First-principles data

Compound; Space group; Method; Result
Se2F; P1; r2SCAN+rVV10; "electron density of states mass 1.4 m_e; effective density of conduction states at 300 K 4.1e+19 per cm³; distance to the next conduction band 1.89 eV; hole mass 0.67 m_e; hole density of states mass 0.95 m_e; effective density of valence states at 300 K 2.3e+19 per cm³"
Mg2AgZn16; R3m; DFT-r2SCAN; "absorption of a small sphere in water (400 to 700 nm) 6.8 μm²/μm³; absorption of a small sphere in water (700 to 1350 nm) 2.4 μm²/μm³"